Simulation summary

1. anatase TiO2(001) ALD starting surface with 4.7 terminal hydroxyls (OH) per nm², reaction O-Ti(OtBu)3* + H2O → O-Ti(OH)(OtBu)2* + tBuOH (co-reactant's ligand exchange; following O-H* + Ti(OtBu)4 → O-Ti(OtBu)3* + tBuOH; the grafted Ti is bonded to one O and one OH of the surface), slab model with a 1.28 nm² lateral cell: r²SCAN+rVV10 r(Ti-O), bond formed, in the product geometry 1.85 Å, r(H-O), bond formed, in the product geometry 0.98 Å
2. an O vacancy with added 2 F near the interface of amorphous HfO2 on amorphous SiO2, 2.0 Å into the amorphous HfO2 from interface 1: TASK (remark: one site in one model; a metastable level in HSE06; the glass itself may hold the carrier; involves a charge at which the stack's own anions bond to each other; the same calculation in HSE06 missed its lab check) (+2/+1) charge transition level above the VBM of amorphous HfO2 0.60 eV